{"formula": "formation of Al(Me-amd)(CH3)* and CH3* from Al(Me-amd)(CH3)2* at the Al/Co-terminated (110) surface of CoAl", "case": "Me-amd: N,N'-dimethylacetamidinate", "xc": "rev-vdW-DF2", "TS Al···C distance (bond cleavage) [Å]": 3.37, "transition-state imaginary-mode wavenumber with immobile slab atoms, sign dropped [cm^-1]": 142, "Bader charge on the adsorbate in the transition state (net) [e]": -0.04, "ZPE(TS) − ZPE(reactant state) [eV]": -0.02}
{"formula": "a single Ir adatom on Ir(111) with Ge in a quarter of its top layer", "xc": "r2SCAN+rVV10", "remark": "the adatom is metastable, as it's lower once it enters or rearranges the surface; the adatom is partly embedded, or the surface buckles under it; the added element's arrangement is assumed", "energy change on exchange with a surface atom [eV]": -2.245}
{"formula": "β-ZrF4(100) carrying one extra ZrF4 formula unit", "case": "ligand transfer F* + Hhfac → hfac* + HF, which hands hfac to the added Zr atom (originally bonded to 6 F), 1.54 nm² cell", "xc": "r2SCAN+rVV10", "remark": "the saddle may be that of another motion", "O-Zr separation at the saddle point (bond formed in the reaction) [Å]": 1.97, "H-F separation at the saddle point (bond formed in the reaction) [Å]": 0.94, "r(H-O) at the TS, bond broken [Å]": 2.88, "r(F-Zr) at the TS, bond broken [Å]": 2.37, "lower bound on the barrier's imaginary frequency along the reaction coordinate at the transition state [cm^-1]": 173}
{"formula": "hexagonal InN", "sg": "P63mc", "case": "IDB* configuration of the (10-10) inversion domain boundary, repeated every 31 Å", "xc": "r2SCAN meta-GGA", "remark": "not checked against measurements; a shift away from the gap comes only from the repetition", "calculated bandgap narrowing [eV]": 0.000, "ΔE_VBM (E_VBM minus that of the perfect crystal) [eV]": 0.009, "conduction band offset relative to the perfect crystal (positive upward) [eV]": 0.010}
{"formula": "gaseous PH(NH2)⁺", "case": "singlet, cation of: amidohydridophosphorus", "xc": "ωB97X-D3(BJ)", "Hirshfeld atomic charge of P [e]": 0.61, "Hirshfeld charge on the terminal H atom bonded to the central P [e]": 0.07, "Hirshfeld charge of the amido ligand [e]": 0.33}
{"formula": "gas-phase reaction Si(NH2)3(NMe2) → Si(NH2)2(NMe2) + NH2", "xc": "PBE0-D3(BJ)", "remark": "not checked against measurements", "bond dissociation energy at 298 K (as an enthalpy) [kJ/mol]": 450.2, "ΔS_rxn at 298 K and 1 bar [J/(mol K)]": 188}
{"formula": "dimerized Si(100)-(2×1) with one terminal Si-H bond per dimer atom", "case": "etch step (*Si)2(*SiH)SnF + HF(g) + H2O(g) → (*Si)2SnF2 + *SiH2 + H2O(g) (HF breaking the Sn-Si dimer bond, with H2O as the proton's relay; Sn in place of the reacting Si atom), 1.18 nm² cell", "xc": "transition-state theory on HSE06-D3(BJ)//r2SCAN+rVV10 with a ωB97M-V cluster correction", "remark": "r2SCAN+rVV10 missed its lab check on barriers", "log10 of the forward rate constant (s⁻¹) at 25 °C, starting from the adsorbed reactant": -12.3, "log10 of the forward rate constant (s⁻¹) at 250 °C, starting from the adsorbed reactant": -1.8, "log10 of the forward rate constant (s⁻¹) at 600 °C, starting from the adsorbed reactant": 3.7}
{"formula": "the gas-phase oxidative addition Rh(CH2CHCH2)(CO)2 + HCl → RhH(CH2CHCH2)Cl(CO)2", "xc": "ωB97M-V//ωB97X-D3(BJ)", "Eckart κ(T) for the highest transition state at T = 100 °C": 1.4, "Eckart κ(T) for the highest transition state at T = 200 °C": 1.2, "Eckart κ(T) for the highest transition state at T = 300 °C": 1.1, "Eckart κ(T) for the highest transition state at T = 400 °C": 1.1}